DFT results

Q: What does PBEsol give for the point defect Au_Cd in tetragonal ordered Mg₀.₅Cd₀.₅SnAs₂ (space group I4̄) (on 1 of 8 sublattice sites)?
A: The substitution energy is 0.9 eV.

Task: estimate the PET-OMAD-S (machine-learned potential) result for the point defect Te_S in orthorhombic InS (space group Pnnm) (on 1 of 16 sublattice sites).
Answer: substitution energy 0.8 eV